First-principles data

Q: What does PBE+D3(BJ) give for TaMoSe4 [P-6m2] (+1.2% uniaxial strain along [1-100])?
A: The a-axis length is 3.380 angstrom, the c is 12.64 angstrom, the density is 7.931 g/cm^3, the average nearest-neighbor distance is 2.560 angstrom, the smallest first-neighbour distance of selenium is 2.541 angstrom and the longest Se bond length in the first coordination shell is 2.589 angstrom.

Task: estimate the PBE result for rhombohedral Ag3Zn2 [R-3m, no. 166].
Answer: a-axis length 2.911 angstrom, c 34.40 angstrom, density 8.968 g/cm^3 and average nearest-neighbor distance 2.798 angstrom

Q: What does PBEsol give for FeGaO3 [R32]?
A: The a-axis length is 4.998 angstrom, the c is 13.55 angstrom, the density is 5.899 g/cm^3 and the average nearest-neighbor distance is 1.915 angstrom.
In experiments on FeGaO3 (Pna21), the density is 5330 kg/m³.

Q: What does PBE give for orthorhombic BaSrRu2O6 [Amm2, no. 38]?
A: The a-axis length is 7.540 angstrom, the lattice parameter b is 3.282 angstrom, the c is 10.50 angstrom, the density is 6.684 g/cm^3, the average nearest-neighbor distance is 2.133 angstrom and the smallest first-neighbour distance of oxygen is 1.955 angstrom.

Q: What does r²SCAN give for tetragonal LaYAl2O6 [P4/mmm, no. 123] (at a pressure of 4.5 GPa)?
A: The a-axis length is 3.709 angstrom, the c is 7.417 angstrom, the density is 6.148 g/cm^3, the average nearest-neighbor distance is 1.997 angstrom, the smallest first-neighbour distance of yttrium is 2.584 angstrom and the longest Y bond length in the first coordination shell is 2.623 angstrom.

Task: estimate the PBE result for trigonal SnSi3 [P3m1, no. 156] ((0001) biaxial strain, ε = -1.6%).
Answer: a-axis length 3.990 angstrom, c 6.769 angstrom, density 3.611 g/cm^3, average nearest-neighbor distance 2.421 angstrom, smallest first-neighbour distance of silicon 2.368 angstrom and longest Si bond length in the first coordination shell 2.621 angstrom

Task: estimate the PBE result for orthorhombic Mn2Co2N [Cmmm, no. 65] (+0.5% [100] uniaxial strain).
Answer: a-axis length 5.765 angstrom, lattice parameter b 6.472 angstrom, c 2.810 angstrom, density 7.657 g/cm^3, average nearest-neighbor distance 1.914 angstrom and smallest first-neighbour distance of nitrogen 1.880 angstrom

Q: What does PBE give for trigonal InGaPSb [P3m1, no. 156] ((0001) biaxial strain, ε = -1.6%)?
A: The a-axis length is 4.205 angstrom, the c is 7.229 angstrom, the density is 5.059 g/cm^3, the average nearest-neighbor distance is 2.576 angstrom, the smallest first-neighbour distance of phosphorus is 2.517 angstrom and the longest P bond length in the first coordination shell is 2.571 angstrom.

Q: What does PBE give for tetragonal BaPd2PSb [P4mm, no. 99] ((001) biaxial strain, ε = +2%)?
A: The a-axis length is 4.496 angstrom, the c is 6.023 angstrom, the density is 6.859 g/cm^3, the average nearest-neighbor distance is 2.717 angstrom, the smallest first-neighbour distance of antimony is 2.672 angstrom and the longest Sb bond length in the first coordination shell is 2.774 angstrom.

Q: What does r²SCAN give for monoclinic Zr2WMoN4 [Cm, no. 8] ((001) biaxial strain, ε = +1%)?
A: The a-axis length is 12.84 angstrom, the lattice parameter b is 3.021 angstrom, the c is 5.098 angstrom, the density is 9.518 g/cm^3, the average nearest-neighbor distance is 2.212 angstrom and the smallest first-neighbour distance of zirconium is 2.244 angstrom.

Q: What does PBE give for W2Mn3Si [P63/mmc]?
A: The a-axis length is 4.776 angstrom and the c is 7.727 angstrom.

Q: What does PBE give for cubic TiV2Co20Si6 [Fm-3m, no. 225]?
A: The a-axis length is 11.02 angstrom.